Simulation summary

DFT-HSE06 predicts that Hf_i^{0} in Ba3Hf2VO9 (space group P-3m1) (30-atom cell) has a spin polarization near the Fermi level of -0.31 %, a total spin magnetic moment of the cell of 4 μ_B and a largest atomic spin magnetic moment of 1.863 μ_B.
DFT-r2SCAN gives Li_Au in Pd2NiAu (space group P4/mmm) (1 in 8) (remark: doubtful: the average over energy may be far from the value at the Fermi level itself, and can even change the other way) a spin polarization near the Fermi level of -61.20 %.
HSE12s gives Hf_Zr (6-fold site) in Zr10FeSb5 (space group C2) (1 in 20) (remark: doubtful: the cells may be in different spin or electronic states, so their differences needn't come from the stated change) a spin polarization near the Fermi level of -1.45 % and a total spin magnetic moment of the cell of 5.231 μ_B.
DFT-PBEsol gives the (100) face of YFeIrSi2 (space group I-4m2) (6.0 Å film) (remark: doubtful) a spin polarization near the Fermi level of -28.39 %.
DFT-r2SCAN predicts that V_Ta^{0} (next to 4 Co and 8 Ru) in Ta2Ru5Co (space group P4/mmm) (32-atom cell) has a spin polarization near the Fermi level of -8.12 % and a largest atomic spin magnetic moment of 1.726 μ_B.
DFT-PBEsol gives Ti3Co8Al (space group Pmmm) a spin polarization near the Fermi level of -10.37 % and a largest atomic spin magnetic moment of 0.312 μ_B.
DFT-PBEsol gives Ge substituting for Si in PuSi (space group Pnma) (25% Ge) a spin polarization near the Fermi level of 82.96 %, a total spin magnetic moment of the cell of 23.03 μ_B and a largest atomic spin magnetic moment of 4.957 μ_B.
DFT-PBEsol predicts that V_Fe^{0} in C15 YbFe2 (24-atom cell) has a spin polarization near the Fermi level of -34.85 % and a largest atomic spin magnetic moment of 1.732 μ_B.